gaseous Sc(OH)(OiPr)2⁻, doublet, anion of: hydroxodiisopropoxoscandium / ωB97X-D3(BJ) / shortest center-to-ligand Sc-O distance 1.932 Å / largest Sc–O separation between centre and ligand 1.951 Å / smallest angle between two Sc–O bonds at the same Sc atom 112 ° / largest angle subtended at Sc by two O atoms 113 °